First-principles data

When Nb2N (Pnnm, orthorhombic) is calculated with r²SCAN, the net magnetic moment μ is 0.0 Bohr magnetons per atom.
We ran G0W0 from r2SCAN (with r2SCAN's spin-orbit coupling added) on Zn2SiS4 (I-4, tetragonal) and found that its calculated spin-orbit-corrected G0W0 minimum direct gap is 4.46 eV and its calculated energy difference between the lowest direct and fundamental quasiparticle gaps (G₀W₀ including spin–orbit coupling) is 0.09 eV.
We ran r²SCAN on Sc4Mo5C9 (P63/mmc, hexagonal) and found that its D_calc is 6.44 g/cm³, its decomposition energy (negative if stable) is 10 meV per atom, its cohesive energy per atom is 6.68 eV atom⁻¹ and its Fermi-level density of states is 0.47 per eV per atom.
We ran strained cells' stresses (r2SCAN) on ordered Sn0.5Ge0.5Se (R3m, rhombohedral) (temperature: 900, bands: hse06, carriers: holes, doping: 19) and found that its longitudinal elastic constant supplied to AMSET is 55 GPa.
When VBO4 (I-4, tetragonal) is calculated with GGA-PBEsol, the K0 is 17 GPa.
We ran r2SCAN+D4 on Ta6C5 (R-3m) and found that its volume per atom is 12 Å^3/atom.
We ran r²SCAN on Pd2CuZn2Ga (Pmc21, orthorhombic) and found that its D_calc is 9.63 g/cm³, its decomposition energy (negative if stable) is 33 meV per atom, its cohesive energy per atom is 3.40 eV atom⁻¹ and its Fermi-level density of states is 0.34 per eV per atom.
We ran r²SCAN on ordered KGeTa0.5Nb0.5O5 (Pc, monoclinic) and found that its formation energy is -2.5 eV atom⁻¹.